Q: What does HISS give for the (110) surface of Y5NiAu4 (space group #123) (9.9 Å thick)?
A: The computed energy gap is 0.0 eV.

Task: estimate the HSE12 result for the (010) surface of Ba2Se3 (space group Cmc21) (8.8 Å film).
Answer: computed energy gap 2.6 eV

Task: estimate the r²SCAN result for the (11-20) surface of TiNiAl2 (space group P3m1) (7.0 Å film).
Answer: surface energy σ 1.3 J/m2

Q: What does vdW-DF3-opt2 give for the (001) surface of Zr8Cu (space group #139) (8.4 Å thick) (remark: doubtful: it includes the strain energy of another functional's geometry)?
A: The surface energy σ is 1.6 J/m2.